{"compound": "tetragonal CaHfCd2Sn4", "space_group": "#123", "method": "PET-OMAD-S (machine-learned potential)", "remark": "without LO-TO splitting", "highest zone-center phonon [cm-1]": 194}
{"compound": "tetragonal TiWRuCu", "space_group": "#99", "method": "PET-OMat-S (machine-learned potential)", "remark": "without LO-TO splitting", "highest zone-center phonon [cm-1]": 277}